DFT results

DFT (r2SCAN) run on diamond cubic Si, defect pair of a substitutional Bi impurity and a substitutional S impurity, energetically preferred configuration in each charge state finished: P_min (q = +1, E_F at VBM), lowest principal value of the elastic dipole tensor P_ij (P > 0 for expansion) = 4.0 eV, intermediate principal value of the elastic dipole tensor (positive = expansive) for charge state +1, Fermi level at the VBM = 4.0 eV, largest elastic dipole eigenvalue at charge +1, Fermi energy at the valence-band maximum (positive if the lattice expands) = 16.6 eV
r2SCAN+rVV10 run on fluorinated rutile SnO2(110) with 4.7 terminal and 4.7 bridging F per nm², etch step *SnF2 + *O + HF(g) + HF(g) → *SnF2-F + *O-H + HF(g) (HF splitting its H-F bond over SnF2 and O, with a second HF as the proton's relay), initial Sn coordination: O at 2.02, O at 2.02, O at 2.03, O at 2.03, F at 2.08, F at 2.08 Å, lateral cell area 1.29 nm² (remark: sensitive to the slab's thickness) finished: E_HOMO of the reacted slab (E_vac = 0, any gas product removed) = -10.05 eV, vacuum-referenced energy of the slab's lowest unoccupied state after reaction and desorption of any volatile product = -7.92 eV, change in perpendicular dipole moment per cell from the starting surface to the end of the step (positive towards the vacuum, any evolved gas removed) = -0.08 e Å
DFT (r2SCAN) run on sodium solute at the Σ5 (310)[001] coincidence-site-lattice symmetric tilt boundary in bcc molybdenum, most compressed Mo substitutional site, solute coverage 1/0.78 nm⁻² (remark: this method missed its lab check) finished: segregation energy from substitutional solution in bulk molybdenum (negative when the solute is bound) = 0.05 eV
DFT (r2SCAN) run on BN (F-43m), B self-interstitial, total magnetic moment 0 μB for q = +3 and 1 μB for q = +2 (remark: one charge is never the lowest (negative U); this method missed its lab check) finished: trap level E_t − E_v (+2/+3) = 2.33 eV, trap depth E_c − E_t (+2/+3) = 2.67 eV
DFT (r2SCAN) run on vanadium nitride VN (P-6m2), Mn in an interstitial position finished: Bader charge on Mn = 0.20 e, local magnetic moment on Mn = 0 μ_B, relaxation volume = 16.1 Å3, nearest Mn–N separation = 1.67 angstrom, nearest Mn–V separation = 2.13 angstrom
r2SCAN-D4//ωB97X-D3(BJ) run on gas-phase dissociative electron attachment e⁻ + RuH(iPr-amd)(CO)2 → Ru(iPr-amd)(CO)2 + H⁻, iPr-amd: N,N'-diisopropylacetamidinato (remark: not checked against measurements) finished: thermochemical threshold at 0 K = 2.15 eV
r2SCAN+rVV10 run on AlN, layered hexagonal, buckling suppressed by constraint, cation-site dopants Ca (16.7%) and Zr (16.7%), lattice-matched in plane to wurtzite (0001), biaxially strained by +1%, one SQS supercell (Al32Ca8Zr8N48) (remark: not checked against measurements) finished: cell parameter a = 3.339 angstrom, c = 4.618 angstrom
ωB97X-D3(BJ) run on gas-phase reaction Mo(MeCp)(CO)(NO) + Si(OH)(CH3)(OSiH3)2 → MoH(OSi(CH3)(OSiH3)2)(MeCp)(CO)(NO), second reactant: a molecular model of a silanol beside a methyl; surface modeled: a low-k organosilicate (remark: the path may end in a higher isomer of the product) finished: H···O separation in the product after cleavage of this bond = 3.49 angstrom, H–O Mayer bond order in the product (broken bond) = 0.00, length of the new molybdenum–hydrogen bond in the reaction product = 1.69 angstrom, MBO(Mo–H) for the new bond in the product = 0.76, length of the new molybdenum–oxygen bond in the reaction product = 2.04 angstrom, MBO(Mo–O) for the new bond in the product = 0.71